| Formula | Space group | System | Theory | Result |
|---|---|---|---|---|
| monoclinic HfTaNb4B8 | C2/m, No. 12 | (001) plane strained biaxially by +2.25% | r2SCAN | longest Ta bond length in the first coordination shell 2.530 angstrom; εzz (z normal to the (001) plane) -0.829 % |
| orthorhombic Ta9Cu | Cmmm, No. 65 | at 4.5 GPa | r2SCAN | longest Ta bond length in the first coordination shell 3.328 angstrom; relative change in volume ΔV/V0 -2.184 % |
| orthorhombic TaRhCoPt | Pmmm, No. 47 | -1% uniaxial strain parallel to [001] | PBEsol | longest Ta bond length in the first coordination shell 2.708 angstrom; mean lateral strain ε_lat 0.334 % |
| orthorhombic TaMoAsP | Imm2, No. 44 | +0.75% uniaxial strain parallel to [100] | r2SCAN | longest Ta bond length in the first coordination shell 2.622 angstrom; mean lateral strain ε_lat -0.215 % |
| orthorhombic Ta5Al | Cmmm, No. 65 | +1.5% uniaxial strain parallel to [010] | r2SCAN | longest Ta bond length in the first coordination shell 3.420 angstrom; mean lateral strain ε_lat -0.511 % |